Calculated properties

With LC-ωPBE-D3(BJ)/SMD//B3LYP-D4, we obtain for H3PO4-mediated Si–N bond breaking with H3O⁺ participation in the SiH(OH)2-NHSiH3 cluster model of SiN_x in aqueous media (3 further explicit waters, etchant at 1 mol/L, its parts already together, associative path) (remark: this method missed its lab check; the change with temperature is unreliable; ωB97M-V's Si-N barriers are far below those from measured etch rates) a log10 of the reaction rate per bond in 1/s from the Eyring equation at 80 °C with the preassociated etchant complex at 1 M of 8.7 and a log10 of the reaction rate per bond in 1/s from the Eyring equation at 160 °C with the preassociated etchant complex at 1 M of 7.6.